isolated Cu adatom on Cu(111) carrying one N atom per four surface atoms by RPBE (remark: the same calculation in r2SCAN+rVV10 missed its lab check on metal adatoms; the added element's arrangement is assumed) -> adsorption energy from the free atom (negative if bound) -3.049 eV